{"compound": "interstitial Cl in amorphous In-Ga-Zn oxide (In:Ga:Zn = 2:3:1)", "method": "r2SCAN", "remark": "a learned potential made the glass; not checked against measurements; a lower hop is often missed; one hop doesn't show how mobile it is", "standard deviation over sites of the lowest single-hop barrier (charge -1, Cl moves to another place) [eV]": 0.60}
{"compound": "interstitial H in amorphous Sn-Zn oxide (Sn:Zn = 1:2)", "method": "HSE06", "remark": "a learned potential made the glass; not checked against measurements", "standard deviation over sites of the lowest single-hop barrier (charge +1, the proton moves to another O) [eV]": 0.31}
{"compound": "fluorine interstitial (F_i) in a-In-Ga-Zn-O with In:Ga:Zn = 1:4:1", "method": "HSE06 (relaxed in HSE06)", "remark": "a learned potential made the glass; not checked against measurements; a lower hop is often missed; one hop doesn't show how mobile it is", "standard deviation over sites of the lowest single-hop barrier (charge -1, F moves to another place) [eV]": 0.45}
{"compound": "interstitial H in amorphous Ga-Sn-Zn oxide (Ga:Sn:Zn = 1:2:4)", "method": "HSE06", "remark": "a learned potential made the glass; not checked against measurements; a larger cell would probably lower r2SCAN's barrier at some sites", "standard deviation over sites of the lowest single-hop barrier (charge -1, from H on metal to a hydroxyl) [eV]": 0.47}
{"compound": "V_O in amorphous Ga-Zn-O (Ga:Zn = 1:5 at. ratio)", "method": "DD-PBE0", "remark": "a learned potential made the glass; not checked against measurements", "standard deviation over sites of the lowest single-hop barrier (charge +2, the vacancy moves) [eV]": 0.37}
{"compound": "F on O's site in amorphous Ga-Zn oxide (Ga:Zn = 2:1)", "method": "HSE06", "remark": "a learned potential made the glass; not checked against measurements; a lower hop is often missed; one hop doesn't show how mobile it is", "standard deviation over sites of the lowest single-hop barrier (charge +1, F moves to another place) [eV]": 0.36}